Simulation summary

## orthorhombic Ta2WSi6 (tantalum tungsten silicide) (C222, orthorhombic)
PET-OMAD-S (machine-learned potential) results
G_Hill: 128.7 GPa
polycrystalline Young's modulus (Hill): 314.9 GPa

## tetragonal Nb2Cr2CN (1 1 0) surface (P4mm, tetragonal), 8.6 Å thin film
r²SCAN results
electron work function: 4.1 eV